Calculations on MoRuCo [P63/mmc] (on the lattice of TaRuCo) with PBEsol (remark: doubtful: the average over energy may be far from the value at the Fermi level itself, and can even change the other way) yield an electronic density of states near the Fermi level (within about 0.2 eV) of 0.715 states/eV per atom.
With PBE, we obtain for La2NiGa10 [I4/mmm] an atomic volume of 19.5 Å^3/atom.
Calculations on InYGa [P-62m] with r2SCAN yield an atomic volume of 22.9 Å^3/atom.
Calculations on Sn3Br4I2 [P-3m1] (+1% biaxial strain in the (0001) plane) with r2SCAN (remark: doubtful) yield a hole conductivity effective mass (directional harmonic mean) of 1.094 m₀.
Calculations on IrCo2NiAl4 [R-3m] with HISS yield an electronic density of states near the Fermi level (within about 0.2 eV) of 0.185 states/eV per atom, a spin polarisation near the Fermi level of -3.28 % and a highest spin moment of any atom of 1.539 Bohr magnetons.
Calculations on PbTiAs2O8 [C2/m] with HSE06 yield a ρ of 5.163 g/cm³, an average distance from each atom to its closest neighbor of 1.773 Å, a unit cell dimension a of 8.366 Å, a b of 5.466 Å, a c of 7.500 Å and an angle between the a and c axes of the conventional cell of 92.17 degrees.
With rev-vdW-DF2, we obtain for TaCu5 [P-62m] an enthalpy of formation of 0.08 eV/atom.
With PBEsol, we obtain for HfFeH [Pmma] a B0 of 173 GPa.
With MS-PBEl, we obtain for AgCu2GaTe4 [Pmm2] (remark: doubtful: it includes the strain energy of another functional's geometry) an E − E(I-42m ordering) of 8.187 meV/atom.
With r2SCAN+rVV10, we obtain for Zr2MnZn [P4/mmm] an electronic density of states near the Fermi level (within about 0.2 eV) of 0.766 states/eV per atom and a Fermi-surface average of vF of 3.299 10⁵ m/s.
With r2SCAN, we obtain for TaMnIr2 [Pmmm] (-0.75% biaxial strain in the (001) plane) (remark: not the ground state) an electronic density of states near the Fermi level (within about 0.4 eV) of 0.586 states/eV per atom, a spin polarisation near the Fermi level of 0.76 % and a highest spin moment of any atom of 3.143 Bohr magnetons.
Calculations on Hf2VSe4Te2 [Cm] with rev-vdW-DF2 yield an enthalpy of formation of -0.94 eV/atom.
With HSE06, we obtain for BaCaCu8Sb4 [C2/m] an electronic density of states near the Fermi level (within about 0.4 eV) of 0.286 states/eV per atom.
Calculations on Co3Pd2 [R-3m] (spins ferromagnetic) with PBEsol yield an enthalpy of formation of 0.10 eV/atom.
With HSE06, we obtain for CsK2I3 [P-3m1] a ρ of 3.279 g/cm³, an average distance from each atom to its closest neighbor of 3.645 Å, a unit cell dimension a of 5.198 Å, a c of 12.81 Å and an average I-site bond length (6 nearest neighbors) of 3.686 Å.
Calculations on MgAg2SiTe4 [I-42m] (-1.5% uniaxial strain along [110], other dimensions held) with r2SCAN yield a me* of 0.15 m₀.